{"compound": "AuIn3", "space_group": "Immm", "method": "PBEsol", "remark": "without LO-TO splitting", "highest zone-center phonon frequency [cm-1]": 153}
{"compound": "MgAl3", "space_group": "Cmmm", "system": "+3% biaxial strain in the (001) plane, other dimensions held", "method": "PBEsol", "remark": "without LO-TO splitting", "highest zone-center phonon frequency [cm-1]": 292}
{"compound": "CuInSSe", "space_group": "Pmm2", "system": "-2.25% uniaxial strain along [100], other dimensions held", "method": "PBEsol", "remark": "without LO-TO splitting", "highest zone-center phonon frequency [cm-1]": 295}
{"compound": "CaI2", "space_group": "Pnnm", "system": "+1.6% uniaxial strain along [010], other dimensions held", "method": "PBEsol", "remark": "without LO-TO splitting", "highest zone-center phonon frequency [cm-1]": 191}